DFT results

* copper metagermanate (CuGeO3) (C2/m, no. 12), freestanding sheet, number of layers: 1: HSE06+D3 (remark: not the ground state) cleavage energy 0.3 J/m²
* ThSe2Cl2 (C2/m), sheet, 2 layers: PET-MAD-S 1.6+D3(BJ) (machine-learned potential) cleavage energy 0.3 J/m²
* Sn5S6Se4 (C2/m, no. 12), freestanding sheet, 2-layer-thick film: HSE06+D3 cleavage energy 0.2 J/m²
* C3NH5Br (P-1, no. 2), freestanding sheet, 2-layer-thick film: r²SCAN+D3(BJ) cleavage energy 0.3 J/m²
* YbOBr (P4/nmm), sheet, 1 layer: sX-LDA cleavage energy 0.1 J/m²
* LaFI2 (P63/mmc, no. 194), freestanding sheet, number of layers: 1: HSE06+D3 cleavage energy 0.1 J/m²
* Mo2ReS5Te (Cm), sheet, 1 layer: r²SCAN+D3(BJ) cleavage energy 0.5 J/m²
* TiSnSe2Te2 (P2/m, no. 10), freestanding sheet, 2-layer-thick film: r²SCAN+D3(BJ) cleavage energy 0.4 J/m²
* La2PbI2 (R-3m, no. 166), freestanding sheet, 2-layer-thick film: rVV10 cleavage energy 0.3 J/m²
* GaGeSe (R-3m, no. 166), freestanding sheet, 2-layer-thick film: HSE06+D3 cleavage energy 0.2 J/m²
* RhGaSe3 (P21/m, no. 11), freestanding sheet, 3-layer-thick film: r²SCAN+D3(BJ) (remark: doubtful: differences from other cells or methods may come from unequal k-meshes, smearings or other settings) cleavage energy 0.4 J/m²
* TaPt2S3Se3 (Cm), sheet, 1 layer: r²SCAN+D3(BJ) cleavage energy 0.4 J/m²